Within optB88-vdW//rev-vdW-DF2, the reaction Ti(N(CH3)2)3(Cp)* + H* → Ti(N(CH3)2)3* + CpH* on Si/Ti-terminated C54-TiSi2(131) (axes a < b < c) (remark: this method puts whole depositions too far uphill; an adsorbate's ring lies on the surface, and has nearly left its metal) is found to have an energy change of the surface reaction, each species adsorbed on its own of -1.84 eV.